| formula | system | functional | remark | result |
|---|---|---|---|---|
| beta-Ga2O3 | (Ca_Ga–Fe_Ga) defect complex, in its lowest form at each charge | HSE06 hybrid DFT | the supercell may bias an open shell's anisotropy; not checked against measurements | lowest eigenvalue of the elastic dipole tensor in charge state -1, with the Fermi level at the VBM (positive for lattice expansion) 15.0 eV; intermediate principal value of the elastic dipole tensor (positive = expansive) for charge state -1, Fermi level at the VBM 16.5 eV; largest elastic dipole eigenvalue at charge -1, Fermi energy at the valence-band maximum (positive if the lattice expands) 18.4 eV |
| alpha-Al2O3 | (La_Al–Si_Al) defect complex, in its lowest form at each charge | DD-r²SCAN | not checked against measurements | lowest eigenvalue of the elastic dipole tensor in charge state +1, with the Fermi level at the VBM (positive for lattice expansion) 20.6 eV; intermediate principal value of the elastic dipole tensor (positive = expansive) for charge state +1, Fermi level at the VBM 28.1 eV; largest elastic dipole eigenvalue at charge +1, Fermi energy at the valence-band maximum (positive if the lattice expands) 28.1 eV |